Simulation summary

Ga8P3As3Sb2 in Pm
functional: GLLB-SC
electron effective mass: 0.06 mₑ

Janus SnSSe in P3m1, -0.5% biaxial strain in the (0001) plane
functional: DFT-LDA
electron effective mass: 0.31 mₑ

Pb2SnTiO6 in Fm-3m
functional: GGA-PBEsol
electron effective mass: 0.28 mₑ

SnSi5C6 in C2, (100)-plane biaxial strain: +2.4%, cell clamped out of plane
functional: GFN1-xTB (tight binding)
remark: doubtful
electron effective mass: 0.45 mₑ

SiO2 in P1, -2% biaxial strain in the (001) plane
functional: GGA-PBEsol
electron effective mass: 0.58 mₑ
experiment: SiO2 (amorphous): electron mass = 0.5 m_e (film, tunnelling effective mass, thermally grown thin oxide, Fowler-Nordheim tunnelling)

InGa3Al2As6 in P3m1
functional: WC
remark: doubtful: the gap is so narrow that the bands may be inverted
electron effective mass: 0.03 mₑ

MgCd2ZnSe4 in Cm
functional: r2SCAN meta-GGA
electron effective mass: 0.14 mₑ

Sr2PbTi3O9 in P4/mmm, under 4 GPa pressure
functional: LAK
electron effective mass: 0.69 mₑ

KNaPdH4 in I-4m2
functional: GGA-PBE
electron effective mass: 0.63 mₑ

rhombohedral LiNbO3 in R3c, under 3 GPa pressure
functional: GGA-PBEsol
remark: doubtful
electron effective mass: 1.06 mₑ

Mo4SSe7 in P3m1
functional: PBE+D3(BJ)
electron effective mass: 0.59 mₑ

HfZrGe2O8 in I-4
functional: GGA-PBE
electron effective mass: 0.81 mₑ

Mg4SnSiO8 in F-43m
functional: r2SCAN meta-GGA
electron effective mass: 0.36 mₑ

Ga2AlN3 in Immm, -0.5% uniaxial deformation along [001]
functional: r2SCAN meta-GGA
electron effective mass: 0.30 mₑ

Ga5AlN6 in R3
functional: GGA-PBE
electron effective mass: 0.19 mₑ

Al8Se5S3 in Pm
functional: PBE+D3(BJ)
remark: doubtful
electron effective mass: 0.49 mₑ

Ga3AsP2O12 in C2
functional: GGA-PBEsol
electron effective mass: 0.59 mₑ

MgSiSb2O8 in Amm2
functional: r2SCAN meta-GGA
electron effective mass: 0.34 mₑ

CaCdCo4O8 in F-43m, at 5 GPa
functional: GGA-PBE
electron effective mass: 0.91 mₑ

Cd2ZnSe3 in I-4m2
functional: GGA-PBE
electron effective mass: 0.06 mₑ

Cs3ScCl6 in Fm-3m, same cell size and shape as Rb3ScCl6
functional: BLYP
remark: doubtful
electron effective mass: 2.20 mₑ

MgCdAs2O7 in C2, same cell size and shape as MgZnAs2O7
functional: GGA-PBEsol
electron effective mass: 0.36 mₑ

FeGeSiO6 in P2
functional: DFT-LDA
electron effective mass: 1.70 mₑ

SrZnSn2O6 in R3, same cell size and shape as ZnCdSn2O6
functional: TASK
electron effective mass: 0.32 mₑ